First-principles data

InGaS2 (I222) by PET-MAD-S 1.6 (machine-learned potential) => lowest zone-centre optic mode frequency (negative when imaginary) -54.21 1/cm
beta-beryllium oxide, (001) biaxial strain, ε = +2% by DFT-PBEsol => strain-induced change in total energy 6.876 meV per atom, mean in-plane stress σ_∥ (positive = tensile) 7.928 GPa
ordered Mg0.5Zn0.5O (P3m1), (0001) biaxial strain, ε = +0.8% by DFT-PBE => (0001) out-of-plane strain -0.846 %
scandium tantalate (I-4m2) by DFT-PBE => crystal density 5.965 g cm⁻³, mean nearest-neighbour distance 2.006 Å, cell parameter a 3.955 Å, c-axis length 10.32 Å, average nearest-neighbor distance at the 4-coordinate Sc site 2.064 Å